1. gas-phase reaction Y(C5Me5)3 → Y(C5Me5)2 + C5Me5: PBE0-D3(BJ) shortest Y-C distance to the leaving ligand in the reactant 2.738 Å, longest Y-C distance to the leaving ligand in the reactant 2.807 Å, total Wiberg-Mayer bond order to the leaving ligand 0.94, Bader charge on the leaving ligand in the reactant -0.64 e, electronic dissociation energy to unrelaxed fragments 387 kJ/mol